First-principles data

| crystal | space group | case | theory | result |
|---|---|---|---|---|
| Ga2Ru | P4/mmm | - | hybrid DFT (HSE06) | K0 148 GPa |
| NiMg2 | Fm-3m | - | EAM (force field) | Hill shear modulus 5.20 GPa; E_VRH 15.02 GPa; single-crystal elastic constant C11 58.94 GPa; single-crystal elastic constant C12 38.60 GPa; single-crystal elastic constant C44 3.20 GPa; ν_VRH 0.445 |
| WNi7 | Fm-3m | +1.6% uniaxial strain along [111] | DFT (r2SCAN) | calculated band gap 0.0 eV |
| Al2In3Sb5 | R3m | - | r²SCAN-L | median ħω of optical transitions 3.246 eV |